Calculated properties

When a 6-atom Al cluster on Si(111), with one CH3 on each top Si atom (unreacted with the surface) is calculated with PBEsol (remark: the same calculation in r2SCAN+rVV10 missed its lab check), the energy of the heaped or upright form less the flat-lying form is -1.07 eV.
We ran r²SCAN+rVV10 on Pt_2/O-TiN(111) (full O layer on the next N sites) (unreacted adsorbed state) (remark: this method missed its lab check; rests on an intact structure that is metastable against reacting with the surface; the heaped form may be barely stable, or a saddle; an idealized termination) and found that its energy of the heaped or upright form less the flat-lying form is 0.08 eV.
When Ir2 cluster adsorbed on monolayer WSe2 (unreacted adsorbed state) is calculated with PBEsol (remark: the same calculation in r2SCAN+rVV10 missed its lab check; rests on an intact structure that is metastable against reacting with the surface; its magnetic state differs between methods; the flat form isn't level), the energy of the heaped or upright form less the flat-lying form is -0.09 eV.
When Ru_3/α-cristobalite SiO2(101), F coverage 4.9 per nm² (unreacted adsorbed state) is calculated with r²SCAN+rVV10 (remark: this method missed its lab check; rests on an intact structure that is metastable against reacting with the surface), the energy of the heaped or upright form less the flat-lying form is -0.14 eV.
When Mo5 cluster adsorbed on monolayer MoS2 (unreacted adsorbed state) is calculated with r²SCAN+rVV10 (remark: this method missed its lab check; rests on an intact structure that is metastable against reacting with the surface; the flat form isn't level), the energy of the heaped or upright form less the flat-lying form is -1.64 eV.